First-principles data

MACE-MPA-0+D3(BJ) (machine-learned potential) gives ScGaO3 [R-3c] (remark: without LO-TO splitting) an ω_max(Γ) of 694 cm^-1.